With mBEEF, we obtain for Al4Ga [I4/m, no. 87] an electronic DOS in a window of about ±0.2 eV centered on the Fermi energy of 0.382 states/eV per atom.
With r2SCAN+SOC, we obtain for Y2CuAgSn [Amm2, no. 38] (P = 2 GPa) an electronic DOS in a window of about ±0.2 eV centered on the Fermi energy of 0.671 states/eV per atom.
Calculations on Ta5V [Cmmm, no. 65] (under biaxial strain of +1.5% in the (010) plane) with MS-PBEl yield an electronic DOS in a window of about ±0.2 eV centered on the Fermi energy of 1.478 states/eV per atom.
Calculations on Ti4C3 [C2/m, no. 12] (in the V4C3 lattice) with HSE06 yield an electronic DOS in a window of about ±0.2 eV centered on the Fermi energy of 0.206 states/eV per atom.